Computed values

Ti-site Mn in cubic Tm2Ti2O7 (Fd-3m) was studied in HSE06 (remark: 4f levels left out), where its ε(+2/+1) − Ev equals 0.06 eV, its Ec − ε(+2/+1) equals 4.35 eV, its ε(+1/0) − Ev equals 0.16 eV, its Ec − ε(+1/0) equals 4.25 eV, its ε(0/-1) − Ev equals 2.59 eV and its Ec − ε(0/-1) equals 1.82 eV.

H at an interstitial site in tetragonal WOBr4 (I4) was studied in r2SCAN+rVV10 with HSE06 band edges, where its number of unpaired spins in charge state +1 equals 0.00 and its number of unpaired spins in charge state 0 equals 1.